Computed values

lithium tetrafluoroberyllate [Pbam] was studied in r²SCAN0, where its formation energy equals -3.27 eV/atom. In experiments on Li2BeF4 (R-3), the formation enthalpy is -543.4 kcal/mol (298 K).

Rh2MnCaO6 [P6_3/mcm] was studied in r²SCAN+U, where its formation energy equals -1.72 eV/atom.